Computed values

Crystal & Symmetry & Case & Theory & Electron affinity [eV] \\
\hline
(110) SnSiGe$_{2}$ surface & I-42d & 4.2 Å slab, dangling bonds saturated with H & PBEsol & 3.21 \\